DFT results

tetragonal Gd4Te7 (P-42m, No. 111) by HSE06 hybrid DFT → theoretical bandgap energy 0.0 eV
LiSbSe2 (R-3m) by HSE06 hybrid DFT → theoretical bandgap energy 1.1 eV
Zr2NbC3 (Immm) by r2SCAN meta-GGA → theoretical bandgap energy 0.0 eV
SrCaB5O9Cl·H2O (P1) by r2SCAN meta-GGA → theoretical bandgap energy 6.1 eV
BaBi2O6 (P-31m) by HSE06 hybrid DFT → theoretical bandgap energy 2.8 eV; vs observed: optical gap 1.93 eV (diffuse reflectance)
K2SrF4 (I-42d) by HSE06 hybrid DFT → theoretical bandgap energy 8.8 eV
tetragonal Be4Te3Se (I-42m, No. 121) by r2SCAN meta-GGA → theoretical bandgap energy 2.4 eV
orthorhombic NaClO4 (Cmcm) by HSE06 hybrid DFT → theoretical bandgap energy 7.9 eV